Calculated properties

RPBE//rev-vdW-DF2 gives the reaction Rh(PF3)3* → Rh(PF3)2* + PF3* on Si-terminated MnP-type RhSi(011) (axes b < a < c) an activation barrier from the adsorbed reactant of 0.87 eV.
RPBE//rev-vdW-DF2 predicts that surface decomposition of CH2CHC* to CHCHC* + H* on the Si termination of tetragonal-phase MoSi2(112) has an activation barrier from the adsorbed reactant of 1.53 eV.
RPBE//rev-vdW-DF2 gives the SiHI2* → SiI2* + H* step on ruthenium/silicon-terminated CsCl-type RuSi(110) (remark: the top lies below the separated reactants or products) an activation barrier from the adsorbed reactant of 0.56 eV.
rev-vdW-DF2 predicts that the reaction MoCp(CO)2(NO)* → MoCp(CO)(NO)* + CO* on Mo(110) precovered with 11.4 H per nm² (slab cell with a surface area of 1.75 nm²) (remark: this method missed its lab check on clean surfaces' barriers; an adsorbed state may be short-lived; the barrier may be too high, as the path starts above the reactants' lowest state) has an activation barrier from the adsorbed reactant of 1.14 eV.
RPBE//rev-vdW-DF2 predicts that the reaction SiH3Cl* → SiH3* + Cl* on Si-terminated CoSi2(111) precovered with 16.1 Si per nm² (1.12 nm² cell) (remark: the reactant is unbound in this method, so this means little) has an activation barrier from the adsorbed reactant of 1.00 eV.
r2SCAN+rVV10//rev-vdW-DF2 predicts that splitting of chemisorbed RuHCl3 into adsorbed RuCl3 and a hydrogen adatom on Al-terminated RuAl(100) (remark: the same calculation in rev-vdW-DF2 missed its lab check) has an activation barrier from the adsorbed reactant of 1.44 eV.
optB88-vdW//rev-vdW-DF2 predicts that the surface reaction NH3_ads → NH2_ads + H_ads on Rh(111) with 4.0 × 10¹⁴ cm⁻² of preadsorbed Cl (slab cell with a surface area of 1.01 nm²) (remark: the same calculation in rev-vdW-DF2 missed its lab check on clean surfaces' barriers) has an activation barrier from the adsorbed reactant of 1.54 eV, a reverse activation barrier from the separately adsorbed products of 1.01 eV, an energy of the transition state relative to the gas-phase reactant of 0.36 eV and an energy of the transition state less that on the clean surface, both relative to the gas of 0.07 eV.
optB88-vdW//rev-vdW-DF2 predicts that the reaction SiClF* → SiCl* + F* on Si-terminated PtSi(011) (axes b < a < c) (remark: the same calculation in rev-vdW-DF2 missed its lab check) has an activation barrier from the adsorbed reactant of 0.68 eV.
RPBE//rev-vdW-DF2 gives the cyclo[CH(SiI2)CHCHCHCH](a) → Cp(a) + SiI2(a) step on a TaSi2(10-12) slab with Si termination an activation barrier from the adsorbed reactant of 0.94 eV.
RPBE//rev-vdW-DF2 gives the H-transfer step from adsorbed CH3C(O)NCH2 to the Ru(0001) surface, CH3C(O)NCH2* → CH3C(O)NCH* + H* an activation barrier from the adsorbed reactant of 0.55 eV and an energy of the transition state relative to the gas-phase reactant of -0.99 eV.
RPBE//rev-vdW-DF2 gives the reaction CH3CCHCCH* → CH3CCHC* + CH* on Ni/Si-terminated NiSi(111) an activation barrier from the adsorbed reactant of 1.58 eV.
r2SCAN+rVV10//rev-vdW-DF2 gives surface decomposition of SiFN(CH3)2* to SiN(CH3)2* + F* on the Si termination of tetragonal-phase WSi2(112) (remark: the same calculation in rev-vdW-DF2 missed its lab check) an activation barrier from the adsorbed reactant of 0.97 eV.
r2SCAN+rVV10//rev-vdW-DF2 gives the H-transfer step from adsorbed C2H5 to the Pt(111) surface, C2H5* → CH3CH* + H* (remark: the same calculation in rev-vdW-DF2 missed its lab check) an activation barrier from the adsorbed reactant of 0.64 eV.
RPBE//rev-vdW-DF2 predicts that the reaction SiClI* → SiI* + Cl* on Si-terminated IrSi(011) (axes b < a < c) has an activation barrier from the adsorbed reactant of 0.36 eV.
rev-vdW-DF2 gives the reaction Al(acac)I2* → AlI2* + acac* on Al-terminated θ-CuAl2(001) (acac: acetylacetonate) (remark: this method missed its lab check; an adsorbate has partly split; DFT didn't follow the whole path) an activation barrier from the adsorbed reactant of 0.98 eV.
rev-vdW-DF2 gives Al(C2H5)(CH3)(ads) → Al(CH3)(ads) + C2H5(ads) on Al3Ta(110) with Al termination (remark: this method missed its lab check; the top lies below the separated reactants or products) an activation barrier from the adsorbed reactant of 0.08 eV.
optB88-vdW//rev-vdW-DF2 predicts that the dissociation of SiH2N(C(CH3)(NCH3))(CH3)* into Me-amd* and SiH2* on Si-terminated NiSi2(111) (Me-amd: N,N'-dimethylacetamidinate) (remark: the same calculation in rev-vdW-DF2 missed its lab check) has an activation barrier from the adsorbed reactant of 0.71 eV.
optB88-vdW//rev-vdW-DF2 predicts that the H-transfer step from adsorbed CF3C(O)CCOH to the Ir(211) surface, CF3C(O)CCOH* → CF3C(O)CCO* + H* (remark: the same calculation in rev-vdW-DF2 missed its lab check) has an activation barrier from the adsorbed reactant of 0.79 eV and an energy of the transition state relative to the gas-phase reactant of -3.43 eV.
r2SCAN+rVV10//rev-vdW-DF2 gives C2H5(ads) → CH3(ads) + CH2(ads) on δ-Ni2Si(100) with Ni termination, axes b < a < c (remark: the same calculation in rev-vdW-DF2 missed its lab check) an activation barrier from the adsorbed reactant of 1.02 eV.
rev-vdW-DF2 predicts that the reaction BHCl2* → BCl2* + H* on Cu(111) (remark: this method missed its lab check) has an activation barrier from the adsorbed reactant of 0.57 eV and an energy of the transition state relative to the gas-phase reactant of -0.10 eV.
r2SCAN+rVV10//rev-vdW-DF2 predicts that CHNH2(a) → CNH2(a) + H(a) on IrAl(110)-Al/Ir (remark: the same calculation in rev-vdW-DF2 missed its lab check) has an activation barrier from the adsorbed reactant of 0.89 eV.
RPBE//rev-vdW-DF2 gives *Mo(HF)(NH)F → *Mo(NH)F + *HF on β-Mo2N(001) (Mo/N-terminated) an activation barrier from the adsorbed reactant of 0.13 eV.
RPBE//rev-vdW-DF2 predicts that Hf(NH2)Cl4(a) → Hf(NH)Cl4(a) + H(a) on HfN(100)-Hf/N (remark: the program warned about an electronic state) has an activation barrier from the adsorbed reactant of 1.43 eV.
r2SCAN+rVV10//rev-vdW-DF2 predicts that the reaction AlH(N(CH3)2)2* → AlH(N(CH3)2)* + N(CH3)2* on Al-terminated Al3Ti(110) (remark: the same calculation in rev-vdW-DF2 missed its lab check) has an activation barrier from the adsorbed reactant of 1.12 eV and an energy of the transition state relative to the gas-phase reactant of -1.95 eV.